Q: What does PW6B95-D3(BJ)//ωB97X-D3(BJ) give for the reactant complex (RC) for the ligand-exchange reaction MoHCl3 + BH3 → MoH2Cl2 + BH2Cl in the gas phase (triplet state) (remark: not checked against measurements)?
A: The enthalpy at 298 K relative to the separated reactants is -122.1 kJ/mol.

Task: estimate the LC-ωPBE-D3(BJ)/SMD//B3LYP-D4 result for the rupture of the Si–N linkage upon H2PO4⁻ attack on Si(NH2)2(OH)–N(SiH3)2 (a molecular model of silicon nitride) in aqueous media (3 additional explicit water molecules, 1 M etchant, associative mechanism) (remark: this method missed its lab check).
Answer: Gibbs energy of the third intermediate relative to the separated reactants (adduct, 25 °C) 4.4 kJ/mol, Gibbs energy of the fourth transition state relative to the separated reactants (Si-N breaks, 25 °C) 8.3 kJ/mol and Gibbs energy of the product complex relative to the separated reactants (25 °C) -15.1 kJ/mol

Q: What does DFT-PBEsol give for Sn diffusion in bulk hcp Ru (remark: the same calculation in r2SCAN missed its lab check)?
A: The activation energy including any defect formation is 5.06 eV.

Task: estimate the DFT-HSE06 result for F on O's site next to N on O's site in Si2N2O (space group Cmc21) (charge +1, spin 1/2, about Cs symmetry, nucleus: N with 3 Si at 1.68 to 1.74 Å, 2.64 Å from the atom with the most spin, mean of 2 alike).
Answer: principal ¹⁴N hyperfine value (smallest in size) 6.07 MHz, principal ¹⁴N hyperfine value (middle in size) 6.18 MHz, principal ¹⁴N hyperfine value (largest in size) 13.9 MHz and core-polarization part of the isotropic ¹⁴N hyperfine coupling -2.30 MHz

Task: estimate the PBEsol ΔSCF on r2SCAN+rVV10 geometries result for an N atom (bonded to 2 C and Si, and to Si of the surface) of intact adsorbed SiH3(NMe2) on Si-terminated bare CoSi2(111) surface (outermost trilayer Si-Co-Si) (adsorption density 0.91 nm⁻²) (remark: not checked against measurements; at best metastable, as a reacted form is lower).
Answer: core-level N 1s binding-energy shift (relative to N bonded to 2 C and Si in gaseous SiH3(NMe2), after adding the adsorbate-free surface's work function) 0.71 eV

Task: estimate the r2SCAN+rVV10 result for Zr(NMe2)4 adsorbed on bare α-quartz SiO2(0001), closed by siloxane bridges (coverage 0.70 × 10¹⁴ cm⁻², molecular state).
Answer: net Bader charge on the adsorbate 0.03 e and vacuum level shift on adsorption 0.00 eV

Task: estimate the RPBE result for a supported Co_4 cluster on bare IrO2(110) (before reaction with the surface) (remark: the same calculation in r2SCAN+rVV10 missed its lab check; the thin slab distorts).
Answer: energy of the heaped or upright form less the flat-lying form 0.65 eV

Task: estimate the ωB97X-D3(BJ) result for the gas-phase reaction MoH2Cp2 + Si(OH)3(Si(OH)3) → MoH(Si(OH)3)Cp2 + SiH(OH)3 (second reactant: a molecular model of an oxygen vacancy, which is an Si-Si bond; surface modeled: silica).
Answer: transition-state entropy at 298 K and 1 bar (relative to the separated reactants, singlet path) -209.9 J/(mol K) and zero-point contribution to the transition-state enthalpy (relative to the separated reactants, singlet path) 7.2 kJ/mol

Q: What does rev-vdW-DF2 give for the Si3H8* → SiH3SiH2SiH2* + H* step on a NiSi(111) slab with Ni/Si termination and 1.9 Me-amd per nm² already adsorbed (1.54 nm² cell, Me-amd: N,N'-dimethylacetamidinate) (remark: the layer rearranges into a higher form than its reference, and a lower one may exist; the search may have missed a lower arrangement of the layer; the saddle is mainly another motion than the bond's breaking; a reactant or product has no intact minimum)?
A: The Si-H distance in the transition state (breaking bond) is 1.53 Å, the magnitude of the transition state's imaginary frequency (rigid slab) is 41 cm-1, the net Bader charge on the adsorbate in the transition state is -0.13 e and the zero-point correction to the forward barrier is -0.01 eV.

Q: What does r2SCAN+rVV10 give for a shorted FeCAP made of (001)-oriented Pca21 HfO2 and (111)-oriented, titanium-terminated TiN electrodes (8 cation planes thick, rock-salt TiN strained to fit the film, abrupt single-domain model, polarization counted from cubic fluorite, polarized from bottom to top, with one O moved from the film's outermost layer into the electrode at the bottom interface, one per 79 Å², neutral cell, planes counted from the interface that the polarization points away from) (remark: not checked against measurements; an electrode reconstructed; the defect may be spread over several sites)?
A: The out-of-plane polar cation-anion offset in cation plane 2 is 0.27 Å, the out-of-plane polar cation-anion offset in cation plane 3 is 0.28 Å, the out-of-plane polar cation-anion offset in cation plane 4 is 0.29 Å, the out-of-plane polar cation-anion offset in cation plane 5 is 0.29 Å, the out-of-plane polar cation-anion offset in cation plane 6 is 0.29 Å and the out-of-plane polar cation-anion offset in cation plane 7 is 0.29 Å.

Q: What does r2SCAN+rVV10 give for FE PbZr0.5Ti0.5O3 (tetragonal, P4mm, (001) orientation) contacted on both sides by VN(001) electrodes shorted together (17 cation planes thick, ending in PbO, ordered alloy, rock-salt VN strained to fit the film, abrupt single-domain model, planes counted from the interface that the polarization points away from) (remark: not checked against measurements)?
A: The density of states at the Fermi level in cation plane 13 is 8.4e-05 per eV per cation, the density of states at the Fermi level in cation plane 14 is 0.00056 per eV per cation, the density of states at the Fermi level in cation plane 15 is 0.0029 per eV per cation, the density of states at the Fermi level in cation plane 16 is 0.0061 per eV per cation and the density of states at the Fermi level in cation plane 17 is 0.069 per eV per cation.

Task: estimate the r2SCAN molecular dynamics result for one impact of a neutral 15 eV Ar atom on bare amorphous Al2O3 (incident along the normal, aimed at a point 0.1 Å from the middle of the widest gap between the top atoms, on a line that passes 0.60 Å from O 1.6 Å below the top and 1.78 Å from Al 1.7 Å below the top, slab at 0 K, depths below the host's highest atom, negative above it) (remark: one trajectory, not a mean; a learned potential made the glass).
Answer: distance from the projectile to its nearest atom (at 110.6 fs) 2.54 Å, distance from the projectile to its nearest atom (at 131.6 fs) 2.69 Å, distance from the projectile to its nearest atom (at 149.6 fs) 3.21 Å, distance from the projectile to its nearest atom (at 167.6 fs) 3.60 Å and distance from the projectile to its nearest atom (at 185.6 fs) 3.95 Å

Task: estimate the ωB97M-V//ωB97X-D3(BJ) result for gaseous SbH2(NiPr2) (name: (diisopropylamido)dihydridoantimony) (remark: not checked against measurements).
Answer: vertical ionization energy 7.72 eV

Q: What does PBE0-D3(BJ)//ωB97X-D3(BJ) give for the RhCl2I···HI precursor complex on the gas-phase protolysis pathway to RhClI2 + HCl (triplet state) (remark: not checked against measurements)?
A: The enthalpy at 298 K relative to the separated reactants is -56.2 kJ/mol.

Task: estimate the DFT-r2SCAN result for a Zn atom (bonded to 4 O; 3.79 Å from the defect) at interstitial H (charge -1; as a hydroxyl; nearest metals In at 2.4 Å, Zn at 2.5 Å, Zn at 2.5 Å, In at 2.6 Å and Zn at 3.4 Å) in a-In-Zn-O (cation ratio In:Zn = 1:2) (remark: not checked against measurements; a learned potential made the glass; it may ionize in a larger cell; metals trap two of the electrons, and in HSE06 such forms are almost never as stable as charge +1; without the cell's charged background, about 0.2 eV higher per unit of positive charge; with the core hole its sign may differ).
Answer: initial-state Zn 1s binding-energy shift (relative to its element's mean in the defect-free film) -0.22 eV and initial-state Zn 1s binding-energy shift (relative to the same atom without the defect) -0.22 eV

Task: estimate the r2SCAN on r2SCAN+rVV10 geometries result for 2H-stacked MoS2 (P63/mmc) in which tantalum substitutes for 3.12% of the molybdenum atoms (impurity density 5.8×10²⁰ cm⁻³) (bulk layered host at its undoped r2SCAN+rVV10 lattice constants, regularly spaced neutral dopants, without spin-orbit effects) (remark: not checked against measurements).
Answer: dopant scattering potential for holes (rms matrix element times cell volume, between states 0.57 Å⁻¹ apart and 0.48 eV from the band edge) 86 eV Å³